First-principles data

We ran AM05 on Pt substituting for V in C15 TaV2 [Fd-3m] (1 in 16) and found that its density of electronic states g(E) within roughly 0.4 eV on either side of the Fermi level is 0.799 states/eV per atom.
When a neutral Rh vacancy in YRuRh2C [P4/mmm] (30-atom cell, from the pure elements) is calculated with PET-OMat-S (machine-learned potential), the E_f is 1.2 eV.
When a substitutional vanadium impurity at the Si site (site 2 of 2) in silica (SiO2) [Ibam] (1 out of 12) is calculated with HSE06, the cell parameter a is 5.102 angstrom, the unit cell dimension b is 10.91 angstrom, the lattice parameter c is 9.030 angstrom, the mean distance between the dopant and its 4 nearest neighbours is 1.763 angstrom and the relative change in mean atomic volume is 2.622 %.
We ran GGA-PBEsol on a substitutional N impurity at the O site (site 5 of 5) in Bi2 Cs2 O5 [P1] (N doping level: 5%) and found that its cell parameter a is 5.921 angstrom, its unit cell dimension b is 6.554 angstrom, its lattice parameter c is 7.020 angstrom, its mean distance between the dopant and its 2 nearest neighbours is 2.162 angstrom and its relative change in mean atomic volume is 0.769 %.
When the In3 S6 Sc1 (010) surface [P2_1/m] (5.7 Å thick layer) is calculated with vdW-DF2, the theoretical smallest valence-to-conduction band gap at the same k-point is 1.052 eV.
When a slab cut parallel to the (101) plane of Pt1 Ti4 Zn1 (approximately 9 Å thick, with Hf on the outermost Ti sites) is calculated with GGA-PBEsol, the work function is 3.2 eV.
We ran MS-B86bl on the La1 Pt2 Sc1 Zn1 (100) surface [I-4m2] (4.1 Å thick layer) (remark: doubtful: it includes the strain energy of another functional's geometry) and found that its surface energy γ is 1.2 J m⁻².
When a substitutional Mo impurity at the Ti site (site 1 of 7) in Nb3 Ti13 [Amm2] (1 out of 26) is calculated with PET-OMAD-S (machine-learned potential), the ΔE_sub is -0.2 eV.
We ran HISS on the (11-20) surface of CsHgInCl6 [P312] (13.5 Å film) and found that its E_vac − E_VBM is 8.7 eV.
When Pb4 Si1 Sn1 [Cm] is calculated with SevenNet-l3i5 (machine-learned potential) (remark: doubtful: it relaxed to a cell whose proportions differ from the given one's by over 8%), the Hill-averaged shear modulus GH is 3.84 GPa, the Young's modulus E in the Hill approximation is 11.07 GPa, the highest Gamma-point phonon wavenumber of the calculated cell is 269.8 1/cm, the isotropic Poisson ratio (VRH) is 0.442, the isotropic aggregate VP is 2.288 km s⁻¹ and the transverse wave speed cT in a polycrystalline solid is 0.739 km s⁻¹.
When the Ba2 I1 P1 (11-20) surface [R-3m] (4.7 Å thick layer) is calculated with GGA-PBEsol, the conduction band minimum below the vacuum level is 1.6 eV.
We ran PET-OMat-S (machine-learned potential) on Mg2 Pd1 [I4/mcm] and found that its heat of formation is -0.5 eV per atom.
When the Al1 Ni1 Sc2 (110) surface [P4/mmm] (6.8 Å thick layer) is calculated with HSE06, the theoretical band gap is 0.0 eV.
We ran MACE-MPA-0 (machine-learned potential) on a neutral vacant Ta site in C2 Si1 Ta1 [R3m] (relative to the pure elements, supercell of 28 atoms) and found that its E_f is 4.1 eV.
We ran mBEEF on Al2 As1 B1 P2 [I-4m2] and found that its direction-averaged hole mass mh (harmonic mean) is 0.317 m₀.
When the (010) surface plane of lanthanum diarsenide (LaAs2) [P2_1/c] (3.4 Å thick layer) is calculated with r²SCAN, the mean nearest-neighbour (NN) spacing is 2.587 angstrom, the slab thickness between the outermost nuclei is 1.623 angstrom and the shortest interatomic distance d_min is 2.361 angstrom.
We ran PET-OMat-S (machine-learned potential) on a substitutional Au impurity at the Pt site in L1₂-ordered Pt3Ag (1 out of 24) and found that its ΔE_sub is 0.1 eV.
We ran HSE06 on the Cl6 Rb1 W1 (11-20) surface [R-3m] (9.5 Å thick layer) and found that its density of electronic states g(E) within roughly 0.2 eV on either side of the Fermi level is 0.650 states/eV per atom.
We ran HSE06+D3(BJ) on a 2D slab of Br2 Ca3 Cu2 O4 [I4/mmm] (2 monolayers) and found that its theoretical band gap is 0.0 eV.
When the (100) surface of Mg2Zn2Al [P4/mbm] (9.9 Å film) is calculated with HSE06, the work function is 3.5 eV.
We ran GAM on Bi substituting for Te in stannite Cu2HgSiTe4 [I-42m] (1 in 16) (remark: doubtful: it includes the strain energy of another functional's geometry) and found that its ΔE_sub is 1.1 eV.
We ran r²SCAN on Co3 Fe3 Pt1 [I4mm] and found that its V/N is 12 Å3/atom.
We ran r²SCAN on a neutral vacant Sn site in Au5 Ga2 La1 Sn1 [P4/mmm] (36 atoms per supercell) and found that its density of electronic states g(E) within roughly 0.4 eV on either side of the Fermi level is 0.363 states/eV per atom.
We ran SevenNet-0 (machine-learned potential) on the Ca2 Cu1 Pd2 (100) surface [Fdd2] (7.2 Å thick layer) and found that its surface energy γ is 0.8 J m⁻².
We ran GGA-PBEsol on the Ba1 O3 (010) surface [Aea2] (7.1 Å thick layer) and found that its conduction band minimum below the vacuum level is 1.9 eV.
When the (111) surface plane of copper germanide (Cu3Ge) [Pm-3m] (14.8 Å thick layer) is calculated with LDA, the density of electronic states g(E) within roughly 0.2 eV on either side of the Fermi level is 0.317 states/eV per atom.
We ran r²SCAN on a neutral Si vacancy (site 5 of 5) in Ti3Si5C8 [Pm] (32-atom cell) (remark: doubtful: the cell, or its vacuum, may be too small for this result) and found that its average outward displacement of the defect's nearest neighbors is 0.459 angstrom and its greatest distance moved by any host atom is 0.532 angstrom.
When W3Mo3RhPt [P-4m2] is calculated with rMS-RPBEl, the density of electronic states g(E) within roughly 0.4 eV on either side of the Fermi level is 0.904 states/eV per atom.
When a substitutional Co impurity at the Pd site (site 1 of 4) in Ag2 Mn1 Pd9 [P4/mmm] (1 out of 18) is calculated with r²SCAN, the ΔE_sub is 0.2 eV.
When the (11-20) surface of La2NiCuO6 [R-3] (10.9 Å film) is calculated with LDA, the work function is 6.1 eV.
When Si1 Ta4 V1 [Amm2] is calculated with GGA-PBEsol, the density of electronic states g(E) within roughly 0.4 eV on either side of the Fermi level is 0.919 states/eV per atom and the formation energy referenced to the Cmmm phases of V5Si and Ta5Si is 23.6 meV/atom.
When Hg1 Mg2 Te4 Zn1 [P3m1] is calculated with GGA-PBEsol, the theoretical band gap is 0.5 eV.